When a Si atom (bonded to 4 O at 1.59 to 1.71 Å; 2.3 Å from the defect's centre; 1.5 Å into the amorphous SiO2 from the interface) at interstitial H (charge +1; 3.3 Å into the amorphous SiO2 from the interface) in a stack of m-HfO2(001) on a-SiO2 is calculated with PBEsol ΔSCF on HSE06 geometries (remark: atoms' shifts narrowly missed their lab check; one small model of the interface; the frozen core made Si's shifts 12% too large in test molecules), the core-level Si 2p binding-energy shift (relative to the mean line inside the amorphous SiO2 without the defect) is 0.80 eV, the initial-state part of the Si 2p shift (relative to the mean line inside the amorphous SiO2 without the defect) is 1.09 eV and the final-state (screening) part of the Si 2p shift (relative to the mean line inside the amorphous SiO2 without the defect) is -0.29 eV.
When the reaction O-H* + O-WCl5* → (O)2WCl4* + HCl (later ligand exchange; following O-H* + WCl6 → O-WCl5* + HCl; the grafted W is bonded to one O of the surface) on a-SiO2 with 4.1 OH/nm² (1.45 nm² supercell) is calculated with r²SCAN+rVV10 (remark: not checked against measurements; may be largely strain; one patch of a glass that a learned potential made), the reaction energy (to the separated products) is 0.80 eV, the reaction energy (to the adsorbed products, before desorption) is 0.51 eV and the desorption energy of the gaseous product is 0.29 eV.
When the Zn_Al-H_i associate in sapphire (aluminum oxide) (N↑ − N↓ equivalent to 2 μB at q = +2 and 1 μB at q = +1) is calculated with HISS (remark: it has rearranged away from the named sites), the mass-weighted displacement ΔQ between the charge states (+2/+1) is 5.82 amu^½ Å and the largest displacement of an atom between the charge states (+2/+1) is 0.68 Å.
We ran r²SCAN on r²SCAN+rVV10 geometries on 2H-WS2:F (P63/mmc, [F] = 3.7×10²⁰ cm⁻³, 1% of S sites) (no SOC, bulk layered, periodic neutral dopants at the undoped r2SCAN+rVV10 lattice constants, m site) (remark: not checked against measurements; another form is close in energy, and other methods may prefer it) and found that its magnetic moment per dopant is 1 μB, its magnetic moment on F is 0.05 μB and its magnetic moment on F's neighbors is 0.68 μB.
When an ordered monolayer of the amine C12H27N (R-NH2 → RNH2*, R = dodecyl) on bare TiC(100) is calculated with r²SCAN+rVV10 on rev-vdW-DF2 geometries (remark: not checked against measurements; a small difference, which magnifies errors), the reaction energy per added molecule (on going from 3.57 to 4.29 per nm², negative if favourable) is -1.2 eV and the reaction energy per added molecule (on going from 4.29 to 5.36 per nm², negative if favourable) is -1.7 eV.
We ran r²SCAN+rVV10 on a non-defective Si–O bond near the interface of amorphous SiO2 on the β-Ga2O3(-201) surface (1.7 Å into the amorphous SiO2 from interface 1, total charge 0, reaction: Si-O + a free H atom → Si• + H-O) (remark: one path at one site in one model; the bonds that change differ from those named; an end point may not be fully relaxed; a higher saddle may be missing; more than one step, with one saddle converged; the path dips below its start; the reactants have a lower arrangement; not checked against measurements) and found that its forward barrier is 0.68 eV.
We ran PBEsol on HSE06 geometries on the N_O-H_i associate in magnesia (MgO) (charge -1, spin 1/2, about Cs symmetry, nucleus: O with 1 H at 1.98 Å and 6 Mg at 2.05 to 2.19 Å, 1.98 Å from the atom with the most spin) (remark: this charge is never the stable one) and found that its isotropic ¹⁷O hyperfine coupling a is -67.4 MHz, its axial ¹⁷O hyperfine coupling b (A∥ = a + 2b) is -14.9 MHz, its quadrupole coupling eQVzz/h of ¹⁷O is -0.20 MHz and its net spin on the atom (in its Voronoi cell) is 0.093 electrons.
When an N vacancy near the interface of SiO2 on the polar faces of GaN (3.9 Å into the GaN from interface 1, the Ga face, (0001), of GaN against SiO2) is calculated with HSE06 (remark: one site in one model; shallow levels aren't counted), the stable charge with the Fermi level at the VBM of GaN is 3 e and the stable charge with the Fermi level at the CBM of GaN is -1 e.